{"compound": "In3PdRhTi3", "space_group": "No. 174", "method": "r²SCAN", "zz component of the Pd electric-field-gradient tensor in its principal axis system [×10²¹ V/m²]": 3.19, "EFG asymmetry (Pd)": 0.00, "magnitude of the Pd quadrupole coupling constant [MHz]": 50.9, "Pd NQR frequency ν_NQR (highest line) [MHz]": 15.3, "zz component of the In electric-field-gradient tensor in its principal axis system [×10²¹ V/m²]": -8.94, "EFG asymmetry (In)": 0.39}
{"compound": "Zn2K2RbF7", "space_group": "No. 139", "method": "r²SCAN", "CBM effective mass [mₑ]": 0.51}
{"compound": "SnZrSc", "space_group": "No. 129", "system": "tin-119 Mössbauer spectra", "method": "r²SCAN", "tin isomer shift referenced to SnO2 or CaSnO3 [mm/s]": 1.71, "quadrupole splitting ΔE_Q of Sn [mm/s]": 0.31, "zz component of the Sn electric-field-gradient tensor in its principal axis system [×10²¹ V/m²]": -3.72, "EFG asymmetry (Sn)": 0.00}
{"compound": "IrAgTl2Cl6", "space_group": "No. 225", "method": "r2SCAN+rVV10", "E_f [eV atom⁻¹]": -0.9}
{"compound": "NbZnAl", "space_group": "Amm2", "method": "r²SCAN", "density of states at the Fermi energy [per eV per atom]": 0.22}
{"compound": "IrY2Ge", "space_group": "No. 11", "method": "r²SCAN", "Drude plasma energy ħΩ_p [eV]": 2.84, "√⟨v_F²⟩ [×10⁵ m/s]": 3.16, "λ × ρ_0 [×10⁻¹⁶ Ω m²]": 21.1, "ħω_p,min [eV]": 2.18, "highest plasma frequency ω_p in any direction [eV]": 3.38, "product of resistivity and electron mean free path along the most favourable axis [×10⁻¹⁶ Ω m²]": 15.3}
{"compound": "GaCdICl4", "space_group": "No. 12", "method": "r2SCAN+rVV10", "E above hull [meV atom⁻¹]": 64, "cohesion energy [eV atom⁻¹]": 2.77, "crystallographic density D_x [g cm⁻³]": 3.62, "DFT+SOC formation energy [eV atom⁻¹]": -1.189}
{"compound": "Sc5Co2Ga", "space_group": "I4/mcm", "method": "r²SCAN", "highest spin moment in any atom-centred sphere [μB]": 0.90, "altermagnetic stabilisation energy, min E_other − min E_AM [meV per magnetic atom]": -9.5}
{"compound": "CoMn3Sc2", "space_group": "No. 12", "method": "r²SCAN", "magnitude of the Co quadrupole coupling constant [MHz]": 23.8, "Co NQR frequency ν_NQR (highest line) [MHz]": 5.07}
{"compound": "MoNb2Se6", "space_group": "No. 12", "method": "r2SCAN+rVV10", "Nb-4d N(E_F) per eV per Nb atom": 0.41, "Mo-4d N(E_F) per eV per Mo atom": 0.58, "Se-4p N(E_F) per eV per Se atom": 0.20}
{"compound": "Rb2Zr3OF12", "space_group": "R-3m", "method": "r²SCAN", "energy separation ΔE to the next valence band [eV]": 0.00}
{"compound": "Zn9Y3Si2", "space_group": "No. 71", "method": "r²SCAN", "ε_1 at 633 nm": 0.82, "imaginary dielectric function ε_2(633 nm)": 24}
{"compound": "RbZr2(PO4)3", "space_group": "R-3c", "method": "r²SCAN", "E_f [eV atom⁻¹]": -3.0}
{"compound": "VIn2F4", "space_group": "No. 139", "method": "r2SCAN+U", "antiferromagnetic-to-paramagnetic transition temperature [K]": 30, "mean-field ordering temperature [K]": 73, "paramagnetic Curie temperature θ_p [K]": -74, "width of the magnon spectrum [meV]": 13, "speed of the fastest magnons [km/s]": 5.6}
{"compound": "AcNpO6H2", "space_group": "No. 2", "method": "r²SCAN", "non-SOC r2SCAN band gap [eV]": 1.40}
{"compound": "Cs2LiCaBr5", "space_group": "Cmc21", "method": "r2SCAN+rVV10", "hole effective mass along [100] [mₑ]": 1.9, "hole mass parallel to the c-axis [mₑ]": 26}